In experiments on ThC (Fm-3m), the band gap is 0 eV (a metal, no gap). GGA-PBEsol gives ThC (thorium monocarbide) (space group P3̄m1) a calculated energy band gap of 0.0 eV. HSE06 fit to orders gives ClSV (space group P2₁/m) (transition: either) a mean-field TC or TN from Jij fitted to HSE06 spin-configuration energies of 272 K and a HSE06 Weiss constant from a fit to ordered spin states of 271 K.